Calculated properties

Task: estimate the DFT (r2SCAN) result for Sr$_{4}$CaS$_{5}$ (space group I4/mmm).
Answer: lowest zone-centre optic mode frequency (negative when imaginary) 55.66 cm^-1, mean clamped-ion dielectric constant 4.331, n$_{∞}$ (orientational average) 2.081 and Δn (n$_{e}$ − n$_{o}$) 0.001

Q: What does DFT (r2SCAN) give for BaC$_{2}$ (barium carbide) (space group C2/m)?
A: The lowest zone-centre optic mode frequency (negative when imaginary) is 41.83 cm^-1, the mean clamped-ion dielectric constant is 3.372 and the n$_{∞}$ (orientational average) is 1.836.

Task: estimate the hybrid DFT (HSE06) result for Ca3Li2Zn2P4 (space group P-3m1).
Answer: lowest zone-centre optic mode frequency (negative when imaginary) 71.72 cm^-1

Q: What does hybrid DFT (HSE06) give for LaCoSi (space group I4$_{1}$md)?
A: The lowest zone-centre optic mode frequency (negative when imaginary) is 13.54 cm^-1.

Q: What does DFT (r2SCAN) give for SrCa$_{2}$LaNi (space group P4/mmm) (under biaxial strain of -2.25% in the (100) plane)?
A: The lowest zone-centre optic mode frequency (negative when imaginary) is 48.24 cm^-1.

Task: estimate the DFT (r2SCAN) result for K$_{3}$ZnF$_{6}$ (space group P$\bar{1}$) (under biaxial strain of -3% in the (001) plane).
Answer: lowest zone-centre optic mode frequency (negative when imaginary) 62.57 cm^-1

Q: What does DFT (r2SCAN) give for Zr$_{2}$C (dizirconium carbide) (space group P$\bar{3}$1m)?
A: The lowest zone-centre optic mode frequency (negative when imaginary) is 70.23 cm^-1.

Task: estimate the r2SCAN+D3(BJ) result for Ti$_{2}$SnSSe$_{5}$ (space group P3m1) (same cell size and shape as Hf$_{2}$SnSSe$_{5}$).
Answer: lowest zone-centre optic mode frequency (negative when imaginary) 14.18 cm^-1

Q: What does HISS give for InGaAsP (space group P$\bar{4}$m2) (-0.75% [001] uniaxial strain)?
A: The lowest zone-centre optic mode frequency (negative when imaginary) is 58.86 cm^-1.

Task: estimate the MACE-MPA-0 (machine-learned potential) result for HfVW$_{2}$ (space group Cmmm).
Answer: lowest zone-centre optic mode frequency (negative when imaginary) 75.47 cm^-1

Task: estimate the DFT (PBEsol) result for Ra$_{2}$AsI (space group R$\bar{3}$m) (-3% uniaxial deformation along [11$\bar{2}$0], cell otherwise fixed).
Answer: lowest zone-centre optic mode frequency (negative when imaginary) 50.47 cm^-1

Q: What does DFT (PBEsol) give for Pt$_{7}$Ni (space group Fm$\bar{3}$m) (under biaxial strain of -1% in the (001) plane)?
A: The lowest zone-centre optic mode frequency (negative when imaginary) is 80.25 cm^-1.

Q: What does EAM (force field) give for ZrNi$_{6}$Al (space group P4/mmm) (under biaxial strain of -3% in the (110) plane)?
A: The lowest zone-centre optic mode frequency (negative when imaginary) is 114.9 cm^-1.

Task: estimate the HSE12s result for PtZn$_{3}$ (space group Pmm2).
Answer: lowest zone-centre optic mode frequency (negative when imaginary) 85.03 cm^-1

Q: What does DFT (PBEsol) give for Al5Sb3Se3 (space group Pmm2)?
A: The lowest zone-centre optic mode frequency (negative when imaginary) is 40.47 cm^-1.

Task: estimate the PET-MAD-S 1.6 (machine-learned potential) result for Nb4Mn (space group I4/m) (+3% biaxial strain in the (001) plane).
Answer: lowest zone-centre optic mode frequency (negative when imaginary) 131.2 cm^-1

Q: What does DFT (r2SCAN) give for B2 cobalt aluminide (under biaxial strain of +1% in the (111) plane)?
A: The lowest zone-centre optic mode frequency (negative when imaginary) is 331.8 cm^-1.

Task: estimate the DFT (r2SCAN) result for HfRuTiSi$_{2}$ (space group I$\bar{4}$m2).
Answer: lowest zone-centre optic mode frequency (negative when imaginary) 108.0 cm^-1

Task: estimate the hybrid DFT (HSE06) result for InGa$_{3}$Al$_{2}$As$_{6}$ (space group Cm).
Answer: lowest zone-centre optic mode frequency (negative when imaginary) 49.85 cm^-1

Task: estimate the hybrid DFT (HSE06) result for Cu$_{2}$Ag$_{3}$ (space group C2/m) (remark: doubtful: it relaxed to a cell whose proportions differ from the given one's by over 8%).
Answer: lowest zone-centre optic mode frequency (negative when imaginary) 91.90 cm^-1

Q: What does DFT (PBEsol) give for VP$_{2}$ (vanadium diphosphide) (space group C2/m) (+1.6% uniaxial deformation along [001], cell otherwise fixed)?
A: The lowest zone-centre optic mode frequency (negative when imaginary) is 220.0 cm^-1.

Task: estimate the vdW-DF2 result for SrSnSO$_{6}$ (space group P312).
Answer: lowest zone-centre optic mode frequency (negative when imaginary) 117.1 cm^-1

Q: What does SevenNet-l3i5 (machine-learned potential) give for Ag$_{2}$MnSnSe$_{4}$ (space group I$\bar{4}$2m) (same cell size and shape as Ag$_{2}$CdSnSe$_{4}$)?
A: The lowest zone-centre optic mode frequency (negative when imaginary) is 40.13 cm^-1.

Q: What does hybrid DFT (HSE06) give for VNb$_{2}$C$_{2}$ (space group Immm)?
A: The lowest zone-centre optic mode frequency (negative when imaginary) is 203.5 cm^-1.